DFT results

PBEsol run on PbMnZnF6 in P312 finished: largest spin moment on one atom = 4.435 μB
r²SCAN run on ordered Ta0.1Nb0.9 in P4/mmm, +2% biaxial strain in the (001) plane finished: strain normal to the (001) plane = -2.316 %
PBEsol run on SrNiCuZn in R3m finished: volume = 19 Å³ per atom
HISS run on Mg4Sn3 in Immm, at 1.5 GPa finished: volume = 23 Å³ per atom
LAK run on CoNiGeSi in Pm (remark: doubtful: it includes the strain energy of another functional's geometry) finished: formation energy = -0.1 eV per atom
HSE06 run on HgGaAlSe3Te in P1 finished: calculated band gap = 2.0 eV
PBEsol run on Zn7Al in Fm-3m finished: density of states within about 0.2 eV of the Fermi level = 0.277 states/eV per atom, shear modulus (Hill average) = 30.47 GPa, Young's modulus (Hill average) = 81.86 GPa, elastic constant C11 = 151.6 GPa, elastic constant C12 = 54.94 GPa, elastic constant C44 = 22.17 GPa
LDA run on K2Sc2Bi2S in I4/mmm finished: density of states within about 0.2 eV of the Fermi level = 0.244 states/eV per atom
HSE06 run on Ta2Ru in P-3m1 finished: calculated band gap = 0.0 eV
r²SCAN run on In2MoO6 in I-42m finished: bulk modulus = 152 GPa
r²SCAN run on InGa2Al4P7 in Imm2 finished: calculated band gap = 1.8 eV
HSE06 run on TiCo in Pm-3m, -1.2% uniaxial strain along [111] (remark: doubtful) finished: magnetic moment = 0.5 μB per atom
r²SCAN run on Li7SbO6 in R3 finished: formation energy = -2.1 eV per atom
r²SCAN run on Cu3Sn in P63/mmc, +2.4% biaxial strain in the (11-20) plane, other dimensions held (remark: doubtful) finished: density of states within about 0.2 eV of the Fermi level = 0.284 states/eV per atom
M06-SX run on Te2Se in R3m, at 1 GPa finished: calculated smallest direct gap = 1.115 eV
r²SCAN run on UAgGa in P63/mmc finished: magnetic moment = 1.1 μB per atom